Simulation summary

r2SCAN meta-GGA predicts that a Sn-for-In substitution in wurtzite InN (defect charge of +1) has an off-center displacement of Sn of 0.00 Å.

r2SCAN meta-GGA predicts that a Sn-for-In substitution in zinc-blende InAs (defect charge of +1) has an off-center displacement of Sn of 0.00 Å.